Task: estimate the r²SCAN result for MgMn2SeTe2 [Immm] (remark: not the ground state).
Answer: DOS within ~0.2 eV of EF 0.036 states/eV per atom, spin polarisation near the Fermi level 99.00 % and maximum local spin moment 4.612 μ_B

Q: What does HSE give for Sn2InTe4 [P2/m]?
A: The enthalpy of formation is -0.2 eV atom⁻¹.

Task: estimate the GGA-PBEsol result for HfTiCu [P4/nmm] (-0.75% biaxial strain in the (110) plane).
Answer: DOS within ~0.2 eV of EF 0.618 states/eV per atom, strain energy 1.210 meV atom⁻¹ and mean in-plane stress (negative in compression) -1.483 GPa

Task: estimate the LDA result for Pb3Zn2S2Te3 [Imm2].
Answer: atomic volume 32 A^3/atom